DFT results

At the r2SCAN+rVV10 level, Rb$_2$Cd$_2$TeSe$_2$ (C2/m) shows a distance between the nearest cadmium and selenium atoms of 2.70 angstrom, a distance between the nearest cadmium and tellurium atoms of 2.76 angstrom and a distance between the nearest rubidium and tellurium atoms of 3.56 angstrom.